According to HSE06, Te_O in monoclinic HfO2 in P21/c (charge -1, spin 1/2, on the O site with 3 Hf at a mean 2.08 Å, about C1 symmetry, nucleus: Hf with 7 O at 2.04 to 2.28 Å, 3.03 Å from the atom with the most spin) (remark: hardly checked against measurements for such a metal; the orbital term is left out, and may be large; the isotropic part lacks core polarization) has an isotropic hyperfine coupling constant of ¹⁷⁷Hf of -21.6 MHz and a dipolar ¹⁷⁷Hf hyperfine coupling constant T (A∥ = a_iso + 2T) of 5.97 MHz.